Computed values

Crystal  Symmetry  System  Method  Remark  Result
Ta3NbO10  Pm, #6  neutral vacancy on the oxygen sublattice (V_O) (site 2 of 10), supercell size: 28 atoms, reference: pure elements  PBEsol  doubtful: it includes the strain energy of another functional's geometry  defect formation energy 5.55 eV
TiGeSi2N4O2  P1, #1  -  PBE  -  mean distance from Ti to its 4 nearest neighbours 1.892 Å
CrMoN2  P63/mmc, #194  neutral vacancy on the chromium sublattice (V_Cr), supercell size: 32 atoms, reference: pure elements  revPBE  doubtful: it includes the strain energy of another functional's geometry  defect formation energy -0.44 eV
rutile MoO2  P42/mnm, #136  (100) slab, 6.9 Å slab  PBEsol  -  surface energy 1.31 J/m²
CdI2-type NiTe2  -  (11-20) slab, 3.9 Å slab  PBE  -  surface energy 0.38 J/m²
Pb2ZnO3  P4mm, #99  thallium dopant on a lead site (Tl_Pb) (site 1 of 4), Tl doping level: 12.5%  LDA  doubtful  net spin moment of the cell 0.000 μB; largest spin moment on one atom 0.000 μB
MoRu  P-6m2, #187  niobium dopant on a molybdenum site (Nb_Mo), 1 out of 18  r2SCAN+rVV10  -  substitution energy -0.07 eV
PbSiAs2  R3m  sheet, 2 layers  r2SCAN+D3(BJ)  doubtful  work function 3.62 eV